First-principles data

According to DFT (PBEsol), tricobalt tellurate (R3) (remark: not the ground state; doubtful) has a spin polarisation near the Fermi level of -71.98 %.
At the DFT (r2SCAN) level, pyrochlore Y$_{2}$V$_{2}$O$_{7}$ shows a spin polarisation near the Fermi level of 99.96 % and a largest spin moment on one atom of 0.898 μB.
According to hybrid DFT (HSE06), Mn substituting for Ti in β-Ti3Au (Pm-3n) (1 in 24) has a spin polarisation near the Fermi level of -2.45 %, a net spin moment of the cell of 3.183 μB and a largest spin moment on one atom of 4.015 μB.
According to DFT (PBEsol), the neutral C self-interstitial ($\mathrm{C_{i}}$) in CeCr$_{2}$CSi$_{2}$ (P4/mmm) (24-atom cell) has a spin polarisation near the Fermi level of 2.36 %, a net spin moment of the cell of 1.083 μB and a largest spin moment on one atom of 0.243 μB.
At the DFT (PBEsol) level, Mo substituting for Sb ($\mathrm{Mo_{Sb}}$) in double perovskite Ba$_{2}$DySbO$_{6}$ (1 in 4) shows a spin polarisation near the Fermi level of -96.16 % and a net spin moment of the cell of 19 μB.
At the r²SCAN+D3(BJ) level, vanadium substituting for Ta (site 3 of 3) in Ta$_{3}$WO$_{6}$ (R3) (1 in 12) shows a spin polarisation near the Fermi level of 3.96 %, a net spin moment of the cell of 0.807 μB and a largest spin moment on one atom of 2.081 μB.
At the SOGGA level, inverse Heusler Fe$_{2}$CoAl (remark: doubtful: the average over energy may be far from the value at the Fermi level itself, and can even change the other way) shows a spin polarisation near the Fermi level of -12.55 %.
According to DFT (r2SCAN), Mn substituting for Al ($\mathrm{Mn_{Al}}$) in B8 aluminum arsenide (1 in 18) has a spin polarisation near the Fermi level of 20.36 %, a net spin moment of the cell of 3.587 μB and a largest spin moment on one atom of 3.846 μB.
At the hybrid DFT (HSE06) level, Cr substituting for Sn in a sheet of WSnS4 (1 in 6) shows a spin polarisation near the Fermi level of 15.25 %, a net spin moment of the cell of 0.468 μB and a largest spin moment on one atom of 2.779 μB.
According to TASK, P substituting for Sb (next to 3 Ni, 1 Rh and 6 Ti) in Ti2RhNiSb2 (R3m) (1 in 8) has a spin polarisation near the Fermi level of 60.73 %, a net spin moment of the cell of 3.976 μB and a largest spin moment on one atom of 1.421 μB.
At the hybrid DFT (HSE06) level, the (110) surface of Fe2IrAl3 (P4/mmm) (4.1 Å film) shows a spin polarisation near the Fermi level of 72.74 % and a largest spin moment on one atom of 3.112 μB.
At the DFT (PBEsol) level, the neutral Sr vacancy ($\mathrm{V_{Sr}}$) (5-fold site) in Sr$_{3}$OsO$_{6}$ (P$\bar{1}$) (30-atom cell) shows a spin polarisation near the Fermi level of 51.42 %, a net spin moment of the cell of 3.985 μB and a largest spin moment on one atom of 0.713 μB.
At the DFT (PBEsol) level, Mn substituting for Ti ($\mathrm{Mn_{Ti}}$) (site 3 of 4) in WTi$_{2}$C$_{2}$Si (P3m1) (1 in 16) shows a spin polarisation near the Fermi level of -2.27 %, a net spin moment of the cell of 1.433 μB and a largest spin moment on one atom of 1.201 μB.
At the DFT (PBEsol) level, a EuHg$_{3}$(0001) slab (P6$_{3}$/mmc) (5.0 Å film) (remark: not the ground state; doubtful) shows a spin polarisation near the Fermi level of 31.68 %.
At the r²SCAN+rVV10 level, L12 Fe$_{3}$Ge (remark: doubtful) shows a spin polarisation near the Fermi level of 2.82 %.
At the DFT (r2SCAN) level, Eu substituting for Sr in SrLa4 (I4/mmm) (1 in 5) shows a spin polarisation near the Fermi level of 24.13 %, a net spin moment of the cell of 5.542 μB and a largest spin moment on one atom of 7.558 μB.